ZnFeO2 (#131), temperature: 300 by r²SCAN+U → 4ph share of the scattering rate of heat-carrying phonons (r2SCAN+U, 300 K) 11 %, thermal-conductivity-weighted median phonon mean free path Λ_50 at 300 K (Boltzmann transport, r2SCAN with Hubbard U) 37.5 nm